r²SCAN+rVV10 predicts that monoclinic C₂₀H₁₂Ag₂O₄ (space group C2/c, No. 15) has an electron effective mass along the b axis of 6.4 m₀ and an electron m* at 23° relative to the a–b plane normal of 26 m₀.
r²SCAN+rVV10 gives rhombohedral ZnCdTeSe (space group R3m, No. 160) an in-plane (ab) electron effective mass of 0.12 m₀ and an effective electron mass in the c direction of 0.11 m₀.
r2SCAN meta-GGA predicts that monoclinic W₃TiRb₂O₁₂ (space group C2, No. 5) has an electron m* at 14° relative to the a–b plane normal of 2.6 m₀, an electron effective mass along the b axis of 2.8 m₀ and an effective mass mn* for electrons 14° away from the a axis of 18 m₀.
r2SCAN meta-GGA gives orthorhombic Li₇N₂Br (space group Cmmm, No. 65) an electron effective mass along the b axis of 0.35 m₀, an effective electron mass in the c direction of 0.35 m₀ and an electron effective mass along a of 0.45 m₀.